* NaSH (space group P21/m): PET-OMAD-S+D3(BJ) (machine-learned potential) energy relative to the Pbcm phase -7.09 meV/atom
* hexagonal WO3 (space group P6/mmm): PBE energy relative to the Pbcm phase 33.00 meV/atom